## Y4AsP3 (Pm-3m)
PET-OMAD-S (machine-learned potential) results
isotropic aggregate V_S: 3.272 km/s
elastic Debye temperature θ_D: 382.1 K

## wurtzite GaN, biaxial ε_∥ = +0.75%, (0001) plane
HSE06@PBE results
calculated band-gap energy: 3.12 eV
experiment: unstrained GaN (2H, P63mc): band gap 3.4 eV